Calculated properties

Compound; Space group; System; Functional; Remark; ²⁹Si isotropic hf coupling (Axx + Ayy + Azz)/3 [MHz]; Anisotropic ²⁹Si hyperfine constant b (A∥ = a + 2b) [MHz]
diamond cubic Si; Fd3̄m; Pt_Si–S_Si complex, charge +1, spin 1/2, about C1 symmetry, nucleus: Si with 4 Si at 2.35 to 2.37 Å, 3.86 Å from the atom with the most spin, mean of 2 alike; r2SCAN on HSE06 geometries; the isotropic part lacks core polarization; -38.3; -4.62
4H-SiC; -; Al_Si–Cl_C complex, 4H polytype, charge -1, spin 1/2, on the hexagonal site of C and the quasi-cubic site of Si, about C1 symmetry, nucleus: Si with 4 C at 1.88 to 1.90 Å, 2.65 Å from the atom with the most spin; HSE06; "rough, as it's sensitive to the k-mesh; the isotropic part lacks core polarization"; -27.9; -1.24
HfSiO4; I41/amd; La on Hf's site next to a vacancy of O, charge +2, spin 1/2, about C1 symmetry, nucleus: Si with 4 O at 1.61 to 1.65 Å, 2.88 Å from the atom with the most spin; PBEsol on HSE06 geometries; "the defect's images may have set the spin's place; the isotropic part lacks core polarization"; 10.2; -0.45
zircon-type ZrSiO₄; -; Al_Si, charge +1, spin 1, about C2 symmetry, nucleus: Si with 4 O at 1.62 to 1.63 Å, 3.28 Å from the atom with the most spin, mean of 2 alike; PBEsol on HSE06 geometries; "a lower, rearranged state exists; not a gapped ground state in this method; the isotropic part lacks core polarization"; 2.24; -0.11
Si₂N₂O; Cmc2₁; F_O–P_Si complex, charge +1, spin 1/2, about C1 symmetry, nucleus: Si with 1 O at 1.61 Å and 3 N at 1.71 to 1.76 Å, 3.07 Å from the atom with the most spin; HSE06; the isotropic part lacks core polarization; -10.3; -1.23
zincblende SiGe; F4̄3m; P_Ge–Sb_Si complex, an ordered alloy, charge +1, spin 1/2, about C3v symmetry, nucleus: Si with 4 Ge at 2.40 Å, 10.25 Å from the atom with the most spin, mean of 3 alike; r2SCAN on HSE06 geometries; the isotropic part lacks core polarization; -8.30; -0.76
beta-Si₃N₄; -; Ir_Si, charge 0, spin 1/2, about Cs symmetry, nucleus: Si with 4 N at 1.71 to 1.72 Å, 3.14 Å from the atom with the most spin; HSE06; the isotropic part lacks core polarization; -11.6; -1.69
α-quartz SiO₂; -; Mg_Si–Kᵢ complex, charge 0, spin 1/2, about C1 symmetry, nucleus: Si with 4 O at 1.60 to 1.63 Å, 1.63 Å from the atom with the most spin; PBEsol on HSE06 geometries; "HSE06, which gave the structure, may spread the hole too far; the isotropic part lacks core polarization"; 21.6; -0.85